Computed values

HSE06 on r2SCAN geometries gives an In atom (neighbours O at 2.05, 2.09, 2.17, 2.17 and 2.28 Å; nearest metal In at 2.92 Å; 2.22 Å from the defect) at an O vacancy (charge +1; the missing O was bonded to 3 In; nearest metals In at 2.0 Å, In at 2.2 Å, In at 2.8 Å, Ga at 3.3 Å and Ga at 3.9 Å) in amorphous In-Ga-Zn oxide (In:Ga:Zn = 1:2:1) (remark: a learned potential made the glass; this form is never the stable one in HSE06) a s contribution to the local spin moment in the PAW sphere of 0.041 electrons, a p-orbital spin population in the atom's PAW sphere of 0.040 electrons and a d contribution to the atomic spin moment inside the PAW sphere of 0.012 electrons.